First-principles data

[HSE06 hybrid DFT] monoclinic HfO₂ in P2₁/c, interstitial O, charge -1, spin 1/2, about C1 symmetry, nucleus: Hf with 8 O at 2.05 to 2.37 Å, 2.35 Å from the atom with the most spin (remark: this charge is never the stable one; the isotropic part lacks core polarization): principal ¹⁷⁷Hf hyperfine value (smallest in size) = -7.81 MHz, principal ¹⁷⁷Hf hyperfine value (middle in size) = -8.42 MHz, principal ¹⁷⁷Hf hyperfine value (largest in size) = -8.60 MHz
[HSE06 hybrid DFT] ordered Hf₀.₅Zr₀.₅O₂ in Pc, substitutional N on the O site, polar orthorhombic phase, Hf and Zr in alternate (001) planes, charge +2, spin 1/2, on the O site with 2 Hf and 1 Zr at a mean 2.11 Å, about C1 symmetry, nucleus: Hf with 6 O at 1.99 to 2.29 Å and 1 N at 2.10 Å, 2.1 Å from the atom with the most spin (remark: the isotropic part lacks core polarization): principal ¹⁷⁷Hf hyperfine value (smallest in size) = -11.7 MHz, principal ¹⁷⁷Hf hyperfine value (middle in size) = -16.9 MHz, principal ¹⁷⁷Hf hyperfine value (largest in size) = -18.3 MHz